We ran HSE06 on amorphous InGaZnO₄ with an O vacancy, quenched at a rate of 270 K/ps (remark: a learned potential made the glass; not checked against measurements) and found that its std. dev. over samples of the long-range hopping barrier from the deepest site, charge +2 is 0.29 eV.
When oxygen vacancy (V_O) in amorphous indium gallium oxide with In:Ga = 1:5 is calculated with r2SCAN (remark: a learned potential made the glass; not checked against measurements), the std. dev. over samples of the long-range hopping barrier from the deepest site, charge +2 is 0.23 eV.
When V_O in a-In-Ga-Zn-O (In:Ga:Zn = 1:3:6) is calculated with r2SCAN (remark: a learned potential made the glass; not checked against measurements), the std. dev. over samples of the long-range hopping barrier from the deepest site, charge +2 is 0.30 eV.
We ran HSE06 on an O vacancy in amorphous In-Ga-Zn oxide (In:Ga:Zn = 3:2:1) (remark: a learned potential made the glass; not checked against measurements) and found that its std. dev. over samples of the long-range hopping barrier from the deepest site, charge +2 is 0.16 eV.
When oxygen vacancy (V_O) in amorphous indium gallium oxide with In:Ga = 1:1 is calculated with HSE06 (relaxed in HSE06) (remark: a learned potential made the glass; not checked against measurements), the std. dev. over samples of the long-range hopping barrier from the deepest site, charge +2 is 0.29 eV.
When hydrogen interstitial defect in a-In-Zn-O, In/Zn = 5/1 is calculated with HSE06 (relaxed in HSE06) (remark: a learned potential made the glass; the activation energy is too high, to judge by measurements), the std. dev. over samples of the long-range hopping barrier from the deepest site, charge +1 is 0.13 eV.
We ran HISS on an O vacancy in amorphous In-Ga-Zn oxide (In:Ga:Zn = 2:1:2) (remark: a learned potential made the glass; not checked against measurements) and found that its std. dev. over samples of the long-range hopping barrier from the deepest site, charge +2 is 0.10 eV.
When hydrogen interstitial defect in a-In-Ga-O, In/Ga = 1/2 is calculated with HSE06 (relaxed in HSE06) (remark: a learned potential made the glass; the activation energy is too high, to judge by measurements), the std. dev. over samples of the long-range hopping barrier from the deepest site, charge +1 is 0.19 eV.
We ran HSE06 on interstitial H in a non-crystalline In-Ga-Zn mixed oxide (In:Ga:Zn = 3:1:1 by moles of metal) (remark: a learned potential made the glass; the activation energy is too high, to judge by measurements) and found that its std. dev. over samples of the long-range hopping barrier from the deepest site, charge +1 is 0.15 eV.
We ran HISS on hydrogen interstitial defect in a-Ga-Zn-O, Ga/Zn = 2/1 (remark: a learned potential made the glass; the activation energy is too high, to judge by measurements) and found that its std. dev. over samples of the long-range hopping barrier from the deepest site, charge +1 is 0.18 eV.
We ran HISS on oxygen vacancy (V_O) in amorphous gallium zinc oxide with Ga:Zn = 1:1 (remark: a learned potential made the glass; not checked against measurements) and found that its std. dev. over samples of the long-range hopping barrier from the deepest site, charge +2 is 0.29 eV.
When an O vacancy in amorphous In-Zn oxide (In:Zn = 1:5) is calculated with r2SCAN (remark: a learned potential made the glass; not checked against measurements), the std. dev. over samples of the long-range hopping barrier from the deepest site, charge +2 is 0.25 eV.
When an O vacancy in amorphous In-Ga-Zn oxide (In:Ga:Zn = 1:4:1) is calculated with DD-PBE0 (remark: a learned potential made the glass; not checked against measurements), the std. dev. over samples of the long-range hopping barrier from the deepest site, charge +2 is 0.33 eV.
We ran HISS on V_O in a-In-Ga-Zn-O (In:Ga:Zn = 2:3:1) (remark: a learned potential made the glass; not checked against measurements) and found that its std. dev. over samples of the long-range hopping barrier from the deepest site, charge +2 is 0.34 eV.
We ran HISS on interstitial H in a non-crystalline In-Ga-Zn mixed oxide (In:Ga:Zn = 2:1:3 by moles of metal) (remark: a learned potential made the glass; the activation energy is too high, to judge by measurements) and found that its std. dev. over samples of the long-range hopping barrier from the deepest site, charge +1 is 0.16 eV.
We ran HISS on O-vacancy defect in amorphous In₂O₃ (remark: a learned potential made the glass; not checked against measurements) and found that its std. dev. over samples of the long-range hopping barrier from the deepest site, charge +2 is 0.23 eV.